Computed values

Task: estimate the DFT (PBEsol) result for a (110)-oriented monoclinic LaBiO₂Se surface [P2₁/m, monoclinic] (10.3 Å film).
Answer: ionization potential 5.15 eV